Simulation summary

transition-state theory on RPBE with PBEsol's prefactor run on one Ni atom adsorbed on two epitaxial Ni monolayers constrained to the in-plane lattice of their Cu(111) substrate (remark: not checked against measurements; the added element's arrangement is assumed; only a scale, as the barrier is under 3 kT) finished: k_hop per path along the easiest direction (T = 100 °C) = 1.9e+11 s⁻¹, k_hop per path along the easiest direction (T = 250 °C) = 4e+11 s⁻¹, k_hop per path along the easiest direction (T = 400 °C) = 6.2e+11 s⁻¹